First-principles data

Q: What does r2SCAN meta-GGA give for trigonal In₂Pd₂Mg [P3̄m1]?
A: The Pd 4d PDOS at EF (states/eV/Pd atom) is 0.16, the In 5s PDOS at EF (states/eV/In atom) is 0.070 and the In 5p PDOS at EF (states/eV/In atom) is 0.44.

Q: What does r2SCAN meta-GGA give for monoclinic AuCuPd₃ [C2/c]?
A: The Pd 4d PDOS at EF (states/eV/Pd atom) is 0.93, the Cu 3d PDOS at EF (states/eV/Cu atom) is 0.22 and the Au 5d PDOS at EF (states/eV/Au atom) is 0.26.

Task: estimate the r2SCAN meta-GGA result for tetragonal Cu₂ZrHf [P4/mmm].
Answer: Hf 5d PDOS at EF (states/eV/Hf atom) 0.99, Zr 4d PDOS at EF (states/eV/Zr atom) 0.70 and Cu 3d PDOS at EF (states/eV/Cu atom) 0.13

Task: estimate the r2SCAN meta-GGA result for tetragonal Ni₂CoW [I4̄m2].
Answer: W 5d PDOS at EF (states/eV/W atom) 0.60, Co 3d PDOS at EF (states/eV/Co atom) 0.65 and Ni 3d PDOS at EF (states/eV/Ni atom) 0.44